First-principles data

Pd<sub>10</sub>ZnAg (space group C2/m) / PBEsol / average volume per atom: 14.6 A^3/atom
Ba3SrCu2O4Se2 (space group I4mm) / r²SCAN+rVV10 / average volume per atom: 19.2 A^3/atom
CdZn<sub>2</sub>S<sub>3</sub> (space group Cc), external pressure of 4 GPa / PBEsol / average volume per atom: 19.9 A^3/atom
Hf<sub>5</sub>ZrO<sub>6</sub> (space group P-6) / r²SCAN+SOC / average volume per atom: 12.5 A^3/atom